Calculated properties

hexagonal MoSe₂ (2H, P63/mmc) with 12.5% V occupancy of the Mo site (2.0×10²¹ V atoms/cm³), layered bulk, neutral dopants in a periodic supercell, undoped r2SCAN+rVV10 lattice parameters, without SOC
functional: LAK on r2SCAN+rVV10 geometries
remark: not checked against measurements
proportion of the CBM wavefunction residing on V: 14 %
exchange splitting of the conduction band minimum (minority minus majority spin): 0.058 eV